Calculated properties

ordered Mg0.5Zn0.5 (Pmma, No. 51) was studied in PW91 (remark: doubtful: it includes the strain energy of another functional's geometry), where its enthalpy of mixing ΔH_mix with respect to pure P63/mmc magnesium and P63/mmc zinc equals -95.89 meV per atom.